{"formula": "CsTmCdTe3", "sg": "Cmcm", "xc": "r²SCAN+rVV10", "Cs RMS displacement per axis at 0 K [Å]": 0.051, "Tm RMS displacement per axis at 0 K [Å]": 0.038, "Cd RMS displacement per axis at 0 K [Å]": 0.046, "Te RMS displacement per axis at 0 K [Å]": 0.041}
{"formula": "BiCoTeO6", "sg": "P-31c, no. 163", "xc": "r²SCAN+U", "Bi RMS displacement per axis at 0 K [Å]": 0.031, "Co RMS displacement per axis at 0 K [Å]": 0.034, "Te RMS displacement per axis at 0 K [Å]": 0.028, "O RMS displacement per axis at 0 K [Å]": 0.054}
{"formula": "NaGdCl4", "sg": "P-1", "xc": "r²SCAN+rVV10", "Na RMS displacement per axis at 0 K [Å]": 0.078, "Gd RMS displacement per axis at 0 K [Å]": 0.038, "Cl RMS displacement per axis at 0 K [Å]": 0.062}
{"formula": "TiBr2", "sg": "P-3m1, no. 164", "xc": "r²SCAN+U+rVV10", "Ti RMS displacement per axis at 0 K [Å]": 0.051, "Br RMS displacement per axis at 0 K [Å]": 0.048}
{"formula": "Ba2AuAs", "sg": "Fm-3m, no. 225", "xc": "r²SCAN+rVV10", "Ba RMS displacement per axis at 0 K [Å]": 0.043, "Au RMS displacement per axis at 0 K [Å]": 0.045, "As RMS displacement per axis at 0 K [Å]": 0.048}
{"formula": "KPt2S3", "sg": "R-3m, no. 166", "xc": "DFT-r2SCAN", "K RMS displacement per axis at 0 K [Å]": 0.073, "Pt RMS displacement per axis at 0 K [Å]": 0.032, "S RMS displacement per axis at 0 K [Å]": 0.048}
{"formula": "RbIn3Cr2O8(OH)6", "sg": "R-3m, no. 166", "xc": "DFT-r2SCAN", "Rb RMS displacement per axis at 0 K [Å]": 0.051, "In RMS displacement per axis at 0 K [Å]": 0.037, "Cr RMS displacement per axis at 0 K [Å]": 0.043, "O RMS displacement per axis at 0 K [Å]": 0.066, "H RMS displacement per axis at 0 K [Å]": 0.141}
{"formula": "Ba4LaRu3O12", "sg": "C2/m, no. 12", "xc": "DFT-r2SCAN", "Ba RMS displacement per axis at 0 K [Å]": 0.040, "La RMS displacement per axis at 0 K [Å]": 0.032, "Ru RMS displacement per axis at 0 K [Å]": 0.032, "O RMS displacement per axis at 0 K [Å]": 0.064}
{"formula": "FeB2", "sg": "Pnma, no. 62", "xc": "DFT-r2SCAN", "Fe RMS displacement per axis at 0 K [Å]": 0.031, "B RMS displacement per axis at 0 K [Å]": 0.055}
{"formula": "ErCl3", "sg": "C2/m, no. 12", "xc": "r²SCAN+rVV10", "Er RMS displacement per axis at 0 K [Å]": 0.042, "Cl RMS displacement per axis at 0 K [Å]": 0.065}
{"formula": "SrLaAl3O7", "sg": "Cmm2", "xc": "DFT-r2SCAN", "Sr RMS displacement per axis at 0 K [Å]": 0.041, "La RMS displacement per axis at 0 K [Å]": 0.034, "Al RMS displacement per axis at 0 K [Å]": 0.043, "O RMS displacement per axis at 0 K [Å]": 0.058}
{"formula": "K2NiP2", "sg": "Cmcm, no. 63", "xc": "DFT-r2SCAN", "K RMS displacement per axis at 0 K [Å]": 0.066, "Ni RMS displacement per axis at 0 K [Å]": 0.050, "P RMS displacement per axis at 0 K [Å]": 0.057}
{"formula": "LaSc3S6", "sg": "P21/m", "xc": "DFT-r2SCAN", "La RMS displacement per axis at 0 K [Å]": 0.035, "Sc RMS displacement per axis at 0 K [Å]": 0.048, "S RMS displacement per axis at 0 K [Å]": 0.050}
{"formula": "Ac6OsO12", "sg": "R-3, no. 148", "xc": "DFT-r2SCAN", "Ac RMS displacement per axis at 0 K [Å]": 0.029, "Os RMS displacement per axis at 0 K [Å]": 0.027, "O RMS displacement per axis at 0 K [Å]": 0.060}
{"formula": "Y3Bi5O12", "sg": "I-43m, no. 217", "xc": "DFT-r2SCAN", "Y RMS displacement per axis at 0 K [Å]": 0.038, "Bi RMS displacement per axis at 0 K [Å]": 0.031, "O RMS displacement per axis at 0 K [Å]": 0.060}
{"formula": "Li3Ga(BO3)2", "sg": "P-1, no. 2", "xc": "DFT-r2SCAN", "Li RMS displacement per axis at 0 K [Å]": 0.081, "Ga RMS displacement per axis at 0 K [Å]": 0.039, "B RMS displacement per axis at 0 K [Å]": 0.054, "O RMS displacement per axis at 0 K [Å]": 0.059}